First-principles data

- monoclinic RbNaCoO3 (C2/c): r2SCAN+U net magnetic moment 0.00 μB per atom
- monoclinic Mg2Cd2Te3Se (Cm): r2SCAN+rVV10 net magnetic moment 0.00 μB per atom
- tetragonal Mg2CoIr5B2 (P4/mbm): r²SCAN net magnetic moment 0.00 μB per atom
- Sc3NSe3 (Pnma): HSE06 net magnetic moment 0.00 μB per atom
- orthorhombic BiZn2O2(AsO4) (Pnma): r2SCAN+rVV10 net magnetic moment 0.00 μB per atom
- tetragonal MnGa2O2F4 (P4_2/mnm): r²SCAN net magnetic moment 0.00 μB per atom
- rhombohedral Sb2SeS2 (R-3m): HSE06+D3 net magnetic moment 0.00 μB per atom
- tetragonal VPd6Al (P4/mmm): PBEsol (remark: the magnetic order is undecided) net magnetic moment 0.00 μB per atom
- monoclinic Cd2Sn2Bi3P (C2): r2SCAN+rVV10 net magnetic moment 0.00 μB per atom
- cubic antiperovskite Mg3SbN: r²SCAN net magnetic moment 0.00 μB per atom
- tetragonal MgBeSn2Sb4 (I-4): r2SCAN+rVV10 net magnetic moment 0.00 μB per atom
- orthorhombic MgCd2Se3 (Imm2): HSE06 net magnetic moment 0.00 μB per atom
- rhombohedral ZnAlPSe (R3m): HSE06 net magnetic moment 0.00 μB per atom
- spinel Mn2TiO4 (Fd-3m): r2SCAN+U net magnetic moment 0.00 μB per atom [measured: saturation moment per atom 0.0643 μB (spinel)]
- tetragonal Ca2PbGe2 (P4/mbm): r²SCAN net magnetic moment 0.00 μB per atom
- epsilon-FeO(OH) (Pmn21): r2SCAN+U net magnetic moment 0.00 μB per atom